Computed values

r2SCAN+rVV10 run on demicheleite-(Br) (BiSBr) (space group Pnma), Se substituting for S, 1 in 8 (remark: doubtful: it includes the strain energy of another functional's geometry) finished: ΔE_sub = 0.19 eV